Computed values

When the reaction O-H* + Hf(OtBu)4 → O-Hf(OtBu)3* + tBuOH (Hf(OtBu)4 = tetrakis(tert-butoxo)hafnium) at a full inhibitor layer of bis(dimethylamino)dimethylsilane (bound by SiMe2(NMe2)2 + H* → SiC4H12N* + C2H7N; 2.1 per nm²) on a-SiO2 with an OH site density of 4.1 sites/nm² (1.45 nm² cell) is calculated with rev-vdW-DF2//r²SCAN+rVV10 (remark: not checked against measurements; crowded by its periodic images; one patch of a glass that a learned potential made; the slab has a lower form), the reaction barrier from the adsorbed state is 1.86 eV.